Computed values

r²SCAN shifted to the HSE06 gap gives Ba1 Ga2 Mg2 N4 (Cm, monoclinic) a refractive index (589 nm, nearly ⊥ ab plane) of 2.41, a b-axis refractive index at 589 nm of 2.41 and a real part of the refractive index at 589 nm with the electric field 7° off the a axis of 2.44. r²SCAN shifted to the HSE06 gap with spin–orbit coupling predicts that At4 Li1 Sb1 (C2/m, monoclinic) has a b-axis refractive index at 589 nm of 3.13, a real part of the refractive index at 589 nm with the electric field 14° off the a axis of 3.72 and a refractive index n for 589 nm light polarised at 14° to the c axis of 4.09.